formula & space group & method & result \\
\hline
Se$_{2}$S & P1 & hybrid DFT (HSE06) & high-frequency relative permittivity 5.47; real part of the refractive index 2.34; linear birefringence 0.710; normal-incidence reflectance below the band gap 0.161; optical polarizability 12.6 Å³ per formula unit \\
Hf$_{2}$TeS$_{6}$ & C2/m & r2SCAN and r2SCAN+rVV10 & high-frequency relative permittivity 8.94; ionic part of the relative permittivity 51.8; real part of the refractive index 2.99; linear birefringence 1.187; normal-incidence reflectance below the band gap 0.249; optical polarizability 36.9 Å³ per formula unit \\